With r2SCAN+rVV10, we obtain for perovskite SrZrO3 with 1 Mg for Zr and 1 W for Zr in 8 formula units (lowest arrangement found, stress-free, space group P-1) (remark: not checked against measurements) a mean Mg–X distance (X = bonded atom) of 2.090 Å, a min. Mg bond length of 2.051 Å, an ECoN(Mg) of 5.7, a Δr_max(Mg) from the ideal site of 0.00 Å and a Δr_max(O) from the ideal site of 0.52 Å.